Crystal	Symmetry	Case	Theory	Remark	Result
amorphous TiO2 with 4.1 OH per 100 Å² of surface	-	H2 adsorbed on a full inhibitor layer of butanethiol (bound by BuSH + OH* → C4H9S* + H2O; 2.7 per nm²), 1.46 nm² supercell	transition-state theory on optB88-vdW//r2SCAN+rVV10	r2SCAN+rVV10 missed its lab check on layers' densities and losses; one patch of a glass that a learned potential made	Arrhenius desorption activation energy of the intact molecule at 250 °C 0.06 eV; common logarithm of k_des in s⁻¹ for the molecularly adsorbed species leaving intact at 150 °C 12.1; common logarithm of k_des in s⁻¹ for the molecularly adsorbed species leaving intact at 250 °C 12.3; common logarithm of k_des in s⁻¹ for the molecularly adsorbed species leaving intact at 350 °C 12.3; common logarithm of k_des in s⁻¹ for the molecularly adsorbed species leaving intact at 450 °C 12.4
fluorine substituting for oxygen in amorphous indium gallium zinc oxide (In:Ga:Zn = 1:1:2)	-	charge +1, as a fluoride ion, with F bonded to Zn at 2.05 Å, Zn at 2.06 Å, In at 2.29 Å	r2SCAN meta-GGA	a learned potential made the glass	highest harmonic wavenumber of the defect with the host atoms frozen 319 1/cm; Bader effective charge of that F -0.78 e
amorphous In2O3	-	O atom (bonded to 3 In; 2.81 Å from the defect) at interstitial H (charge -1; as a hydroxyl; nearest metals In at 2.6 Å, In at 2.7 Å, In at 3.0 Å, In at 3.1 Å and In at 3.2 Å)	r2SCAN meta-GGA	not checked against measurements; a learned potential made the glass; it may ionize in a larger cell; metals trap two of the electrons, and in HSE06 such forms are almost never as stable as charge +1; includes a lasting rearrangement of the glass; without the cell's charged background, about 0.2 eV higher per unit of positive charge; with the core hole its sign may differ	initial-state oxygen 1s core-electron binding energy minus its mean value in the film without defects -0.24 eV; initial-state chemical shift of the O 1s XPS binding energy from the same atom's defect-free value 0.12 eV
AlN(0001) with 0.75 ML NH2 + 0.25 ML NH3 on the surface Al atoms	-	reaction N-H* + MoO2Br2 → N-MoO2Br* + HBr, 10 Pa gas pressure, 1.00 nm² cell	transition-state theory on ωB97M-V//r2SCAN+rVV10	r2SCAN+rVV10 missed its lab check on sticking probabilities; the adsorbed by-product has given its proton to another atom; the polar slab has an unscreened field	log10 of the reverse rate constant in s⁻¹ at 250 °C 10.4
SiH2Cl2(ads) on surface-fluorinated wurtzite-structure ZnO(10-10) with 11.9 F per 100 Å²	-	non-dissociative adsorption, θ = 0.75 nm⁻²	ωB97M-V//r2SCAN+rVV10	not checked against measurements; the surface is metastable, as it has a lower form; at best metastable, as a reacted form is lower in r2SCAN+rVV10	ΔE_ads (negative means binding) -0.54 eV
F-covered Si(100) at 16.9 F atoms/nm², starting from the clean p(2×2) buckled-dimer surface	-	removal of one surface atom as SiF4(g), 1.18 nm² surface cell	RPBE//r2SCAN+rVV10	not checked against measurements; a rebuilt layer, which a real surface needn't reach; an upper bound	removal energy of the most easily removed site found, with surface species providing any ligands 0.07 eV
monoclinic ZrO2(-111), hydroxylated (4.5 bridging OH per nm²)	-	reaction Hacac → acac* + H* (by O-H scission; Hacac = acetylacetone (enol)), 10 Pa gas pressure, 1.33 nm² cell	transition-state theory on optB88-vdW//r2SCAN+rVV10	r2SCAN+rVV10 missed its lab check on sticking probabilities; a lower path may exist	log10 of the first-order rate constant for reaction of the adsorbed species, in s⁻¹, at 250 °C 11.9
m-hafnia	-	Au at an interstitial site (Au_i), charge +2, spin 1/2, about Ci symmetry, nucleus: O with 3 Hf at 2.02 to 2.12 Å, 4.69 Å from the atom with the most spin, mean of 2 alike	HSE06 hybrid DFT	this charge is never the stable one	isotropic ¹⁷O hyperfine constant A_iso -1.63 MHz; oxygen-17 anisotropic hyperfine constant b, defined by A∥ = a + 2b -0.88 MHz; ¹⁷O quadrupolar coupling constant C_Q -0.85 MHz; η 0.64; spin density integrated over the atom's Voronoi cell 0.005 electrons; integrated p spin density inside the atomic PAW sphere 0.004 electrons
bulk solid Zr(C5H5)2Cl2	-	molecular crystal, space group P-1, Z = 4 in the primitive cell	rev-vdW-DF2	this method missed its lab check on differences between like compounds	zero-point contribution to ΔH_sub -2.7 kJ mol⁻¹
GaAs (gallium(III) arsenide)	#216	under (001)[110] shear, all other stress components relaxed	r2SCAN meta-GGA	-	separation of the gallium–arsenic neighbours most extended by the load when sheared to 0% strain 2.455 angstrom; separation of the gallium–arsenic neighbours most extended by the load when sheared to 1.4% strain 2.463 angstrom; separation of the gallium–arsenic neighbours most extended by the load when sheared to 3.5% strain 2.475 angstrom; separation of the gallium–arsenic neighbours most extended by the load when sheared to 7% strain 2.497 angstrom; separation of the gallium–arsenic neighbours most extended by the load when sheared to 10.5% strain 2.522 angstrom; separation of the gallium–arsenic neighbours most extended by the load when sheared to 14% strain 2.549 angstrom
ZrCp(NMe2)3 adsorbed on hydroxylated hexagonal La2O3(0001), with 10.0 OH per nm²	-	coverage 0.83 per nm², intact	RPBE-D3//r2SCAN+rVV10	not checked against measurements; one of several forms of this termination; the surface is metastable, as it has a lower form	ΔE_ads (negative means binding) -1.30 eV
amorphous 1:1:4 indium-gallium-zinc oxide	-	O atom (bonded to 1 In and 3 Zn; 3.97 Å from the defect) at an O vacancy holding one H (charge -1; as H on metal; the missing O was bonded to 1 In and 3 Zn; nearest metals Zn at 1.6 Å, Zn at 1.8 Å, In at 2.0 Å, Zn at 2.1 Å and Zn at 3.5 Å)	r2SCAN meta-GGA	such values missed their lab check; a learned potential made the glass; it may ionize in a larger cell; metals trap two of the electrons, and in HSE06 such forms are almost never as stable as charge +1	C_Q (e²qQ/h) of ¹⁷O -3.74 MHz; quadrupole asymmetry parameter η 0.49
Ge dangling bond back-bonded to two Ge and one O near the SiO2/Ge(001) interface	-	0.6 Å into the Ge from interface 1, total charge 0, reaction: Ge• + H2 → Ge-H + H	HSE06 hybrid DFT	one path at one site in one model; the released atom ends up bonded, not free; not checked against measurements	forward activation energy 0.87 eV
ZnO (space group P63mc) with 2.08% Ga occupancy of the Zn sites (8.8×10²⁰ Ga atoms per cm³)	-	periodic neutral impurities, r2SCAN lattice of the undoped host, spin-orbit coupling neglected	r2SCAN meta-GGA	not checked against measurements	Fermi energy measured from the bottom of the conduction band in the dopant-free host with as many added electrons and a uniform neutralizing background 1.064 eV
RuSi (ruthenium monosilicide)	#221	Cl substituting for Ru in an off-center position	LAK + defect scattering theory	not checked against measurements	Δρ_0/c in the dilute limit 24.7 μΩ cm per at.%
Si2H6 adsorbed on the bare a-InGaZnO4 surface (a = amorphous)	-	non-dissociative adsorption, θ = 0.86 nm⁻²	ωB97M-V//r2SCAN+rVV10	not checked against measurements; one small patch, and a learned potential made the glass; at best metastable, as a reacted form is lower in r2SCAN+rVV10	ΔE_ads (negative means binding) -0.98 eV
the aqueous cleavage of the Si-H bond of Si(GeH3)2F-H (a cluster model of SiGe) by HF2⁻	-	3 further explicit waters, etchant at 1 mol/L, associative path	PBE0-D3(BJ)/SMD//B3LYP-D4	this method missed its lab check; B3LYP-D4 and ωB97M-V disagree, so the saddle may be misplaced	overall free-energy barrier ΔG‡ (25 °C, largest climb from the reactants or any earlier minimum) 62.6 kJ mol⁻¹; log10 of the pseudo-first-order Eyring rate constant per bond in s⁻¹ at 25 °C and 1 mol/L etchant 1.8
α-cristobalite SiO2(101) terminated by 4.9 non-geminal single silanol groups per nm²	-	reaction O-WCl4* + SiH4 → O-WHCl3* + SiH3Cl (ligand swap with a co-reactant; following O-H* + WCl5 → O-WCl4* + HCl; the grafted W is bonded to one O and one OH of the surface), 1.63 nm² surface cell	HSE06-D3(BJ)//r2SCAN+rVV10	not checked against measurements	E_a (relative to the adsorbed state) 0.74 eV; relative energy of the transition state (zero = separated reactants) 0.37 eV; reverse activation energy from the adsorbed products 0.70 eV; effective energy barrier including the desorption step (largest climb from any state to any later state) 0.74 eV
gaseous Ru(allyl)Cl(CO)3	-	name: (allyl)tricarbonylchlororuthenium	B2GP-PLYP-D3(BJ)//ωB97X-D3(BJ)	not checked against measurements	first vertical ionization energy 9.26 eV; adiabatic ionisation energy 8.68 eV; adiabatic electron affinity (rearranged anion) 1.21 eV; VDE of the anion after isomerisation 2.80 eV
wurtzite Al0.67Sc0.33N doped with 8.33% Ga on the cation sites	-	(0001) growth plane, -2% biaxial strain, disorder represented by a single quasi-random Al28Sc16Ga4N48 supercell	DFT-LDA	not checked against measurements	a 3.183 angstrom; cell parameter c 5.081 angstrom
Ca-Ti co-doped wurtzite GaN with 8.33% Ca and 8.33% Ti on the cation sites	-	(0001) growth plane, +2% biaxial strain, disorder represented by a single quasi-random Ga40Ca4Ti4N48 supercell	r2SCAN+rVV10	-	average Born effective charge of Ga perpendicular to the c axis 2.72 e; average Born effective charge of Ga along the c axis 2.82 e; average Born effective charge of Ca perpendicular to the c axis 2.14 e; average Born effective charge of Ca along the c axis 2.46 e; average Born effective charge of Ti perpendicular to the c axis 3.53 e; average Born effective charge of Ti along the c axis 4.11 e
dissociative (e,2e) reaction of gas-phase CClBr2 leading to neutral CClBr and the Br⁺ ion	-	-	ωB97M-V//ωB97X-D3(BJ)	not checked against measurements	reaction threshold energy from thermochemistry at 0 K 13.88 eV
amorphous 4:1:1 indium-gallium-zinc oxide	-	Ga atom (bonded to 5 O; 3.94 Å from the defect) at an O vacancy holding one H (charge +1; as H on metal; the missing O was bonded to 2 In and 2 Ga; nearest metals Ga at 1.8 Å, Ga at 2.0 Å, In at 2.3 Å, In at 2.4 Å and Ga at 3.4 Å)	r2SCAN meta-GGA	not checked against measurements; a learned potential made the glass; without the cell's charged background, about 0.2 eV higher per unit of positive charge; with the core hole its sign may differ	initial-state gallium 1s core-electron binding energy minus its mean value in the film without defects -0.10 eV; initial-state chemical shift of the Ga 1s XPS binding energy from the same atom's defect-free value 0.09 eV
amorphous In-Ga-Zn oxide (In:Ga:Zn = 10:1:1)	-	In atom (bonded to 5 O; 3.51 Å from the defect) (the lower in coupling of 2 such) at interstitial H (charge +1; as a hydroxyl; nearest metals In at 2.5 Å, In at 2.7 Å, Zn at 2.7 Å, In at 2.9 Å and In at 3.1 Å)	r2SCAN meta-GGA	such values missed their lab check, which had only other elements; a learned potential made the glass	¹¹⁵In nuclear quadrupole coupling constant (C_Q) -245 MHz; quadrupole asymmetry parameter η 0.68